Simulation summary

Calculations on the (Al_Hf + Vac_O) complex in monoclinic hafnia (charge 0, spin 1/2, on the O site with 3 Hf at a mean 2.08 Å, about C1 symmetry, nucleus: Hf with 6 O at 2.03 to 2.22 Å, with the most spin) with DFT-HSE06 (remark: hardly checked against measurements for such a metal; the orbital term is left out, and may be large; the isotropic part lacks core polarization) yield a ¹⁷⁷Hf A-tensor eigenvalue of smallest magnitude of 190 MHz, an intermediate-magnitude principal value of the ¹⁷⁷Hf hyperfine tensor of 197 MHz and a hafnium-177 hyperfine interaction tensor eigenvalue farthest from zero of 235 MHz.
With DFT-HSE06, we obtain for Al_Zr in monoclinic HfZrO₄ (HZO) [Pc] (polar orthorhombic phase, Hf and Zr in alternate (001) planes, charge +1, spin 1, about C1 symmetry, nucleus: Hf with 7 O at 2.09 to 2.21 Å, 2.17 Å from the atom with the most spin) (remark: a lower, rearranged state exists; the isotropic part lacks core polarization) a ¹⁷⁷Hf A-tensor eigenvalue of smallest magnitude of -9.43 MHz, an intermediate-magnitude principal value of the ¹⁷⁷Hf hyperfine tensor of -9.85 MHz and a hafnium-177 hyperfine interaction tensor eigenvalue farthest from zero of -10.9 MHz.
Calculations on Vac_Si in zircon-type hafnium silicate (charge +1, spin 3/2, about Cs symmetry, nucleus: Hf with 8 O at 2.11 to 2.22 Å, 4.63 Å from the atom with the most spin) with DFT-HSE06 (remark: this charge is never the stable one; a lower, rearranged state exists; the state is in doubt; the ground state is unsure; the isotropic part lacks core polarization) yield a ¹⁷⁷Hf A-tensor eigenvalue of smallest magnitude of -5.12 MHz, an intermediate-magnitude principal value of the ¹⁷⁷Hf hyperfine tensor of -5.32 MHz and a hafnium-177 hyperfine interaction tensor eigenvalue farthest from zero of -6.04 MHz.